Calculated properties

Task: estimate the DFT (r2SCAN) result for Ti3Sr2BaO9 (space group P-3m1).
Answer: mean atomic volume 12.2 Å³ per atom

Q: What does MACE-MPA-0 (machine-learned potential) give for TaNb2N3 (space group P-6m2)?
A: The mean atomic volume is 10.9 Å³ per atom.